Computed values

formula & symmetry & system & method & remark & highest-frequency Γ mode without LO–TO splitting [1/cm] \\
\hline
Zn₂SnSiAs₄ & #121 & (001) plane strained biaxially by +1.6% & PET-OMAD-S (machine-learned potential) & without LO-TO splitting & 385 \\
SnGeSi₄ & #156 & +1.6% uniaxial deformation along [0001] & GGA-PBEsol & without LO-TO splitting & 468 \\
CaLaIn₄ & #44 & -2% uniaxial deformation along [100] & PET-MAD-S 1.6 (machine-learned potential) & without LO-TO splitting & 167 \\
Y₃RhGa₃Si₂ & #189 & - & GGA-PBEsol & without LO-TO splitting & 313 \\